Simulation summary

MS2 predicts that NbV2B6 (#166) (remark: doubtful: it includes the strain energy of another functional's geometry) has an energy relative to the composition-weighted average of NbB2 and VB2 in their P6/mmm forms of 30.65 meV/atom.